{"formula": "TiRb2Sb2Se6", "sg": "C2/m", "xc": "r2SCAN+SOC", "valence spin splitting [meV]": 0.00, "valence spin splitting coefficient α [eV Å]": 0.00, "conduction spin splitting [meV]": 0.00, "conduction spin splitting coefficient α [eV Å]": 0.00}
{"formula": "MgBr2·2H2O", "sg": "C2/m", "xc": "r2SCAN+SOC", "valence spin splitting [meV]": 0.00, "valence spin splitting coefficient α [eV Å]": 0.00, "conduction spin splitting [meV]": 0.00, "conduction spin splitting coefficient α [eV Å]": 0.00}
{"formula": "Tl2KF7", "sg": "Cmmm", "xc": "r2SCAN+SOC", "valence spin splitting [meV]": 0.00, "valence spin splitting coefficient α [eV Å]": 0.00, "conduction spin splitting [meV]": 0.00, "conduction spin splitting coefficient α [eV Å]": 0.00}
{"formula": "Ti2CaSrO6", "sg": "Cmcm", "xc": "r2SCAN+SOC", "valence spin splitting [meV]": 0.00, "valence spin splitting coefficient α [eV Å]": 0.00, "conduction spin splitting [meV]": 0.00, "conduction spin splitting coefficient α [eV Å]": 0.00}
{"formula": "C10H6O2N2F6", "sg": "P-1", "xc": "r2SCAN+SOC", "valence spin splitting [meV]": 0.00, "valence spin splitting coefficient α [eV Å]": 0.00, "conduction spin splitting [meV]": 0.00, "conduction spin splitting coefficient α [eV Å]": 0.00}
{"formula": "Cs3InGa8", "sg": "I-4m2", "xc": "r2SCAN+SOC", "valence spin splitting [meV]": 33, "conduction spin splitting [meV]": 6}
{"formula": "AlZnLiF6", "sg": "P-31c", "xc": "r2SCAN+SOC", "valence spin splitting [meV]": 0.00, "valence spin splitting coefficient α [eV Å]": 0.00, "conduction spin splitting [meV]": 0.00, "conduction spin splitting coefficient α [eV Å]": 0.00}
{"formula": "ordered RaTe0.75Se0.25", "sg": "Cmmm", "xc": "r2SCAN+SOC", "valence spin splitting [meV]": 0.00, "valence spin splitting coefficient α [eV Å]": 0.00, "conduction spin splitting [meV]": 0.00, "conduction spin splitting coefficient α [eV Å]": 0.00}
{"formula": "AcHF10B2", "sg": "P21/m", "xc": "r2SCAN+SOC", "valence spin splitting [meV]": 0.00, "valence spin splitting coefficient α [eV Å]": 0.00, "conduction spin splitting [meV]": 0.00, "conduction spin splitting coefficient α [eV Å]": 0.00}
{"formula": "C8H12Ag2FeN4O2S2", "sg": "P21/c", "xc": "r2SCAN+SOC", "valence spin splitting [meV]": 0.00, "valence spin splitting coefficient α [eV Å]": 0.00, "conduction spin splitting [meV]": 0.00, "conduction spin splitting coefficient α [eV Å]": 0.00}
{"formula": "PtFr2H4", "sg": "I4/mmm", "xc": "r2SCAN+SOC", "valence spin splitting [meV]": 0.00, "valence spin splitting coefficient α [eV Å]": 0.00, "conduction spin splitting [meV]": 0.00, "conduction spin splitting coefficient α [eV Å]": 0.00}
{"formula": "BiPb2RbCl8", "sg": "P2/m", "xc": "r2SCAN+SOC", "valence spin splitting [meV]": 0.00, "valence spin splitting coefficient α [eV Å]": 0.00, "conduction spin splitting [meV]": 0.00, "conduction spin splitting coefficient α [eV Å]": 0.00}